Task: estimate the DFT (PBEsol) result for the Hf2V2CN3 (010) surface (space group C2/m) (6.1 Å thick film).
Answer: surface energy 2.78 J/m²

Task: estimate the DFT (r2SCAN) result for the (100) surface of ZrSiS (zirconium silicon sulfide) (space group P4/nmm) (8.9 Å thick film).
Answer: surface energy 1.77 J/m²

Q: What does DFT (PBEsol) give for the Ca2GaSn (010) surface (space group Amm2) (6.8 Å thick film)?
A: The surface energy is 0.92 J/m².

Q: What does PET-OMat-S (machine-learned potential) give for the TiFe3Co2 (100) surface (space group Cmmm) (8.0 Å thick film)?
A: The surface energy is 2.32 J/m².

Q: What does RPBE give for the Sc2VN3 (10-10) surface (space group P-3m1) (5.2 Å thick film) (remark: doubtful: it includes the strain energy of another functional's geometry)?
A: The surface energy is 2.20 J/m².

Q: What does PET-MAD-S 1.6 (machine-learned potential) give for the WMoN2 (100) surface (space group Pnnm) (9.8 Å thick film)?
A: The surface energy is 1.98 J/m².

Q: What does DFT (PBE) give for the sodium sulfate-V (001) surface (15.4 Å thick film) (remark: doubtful: it includes the strain energy of another functional's geometry)?
A: The surface energy is 0.27 J/m².

Q: What does DFT (PBEsol) give for the face-centered cubic ruthenium (111) surface (19.6 Å thick film)?
A: The surface energy is 2.83 J/m².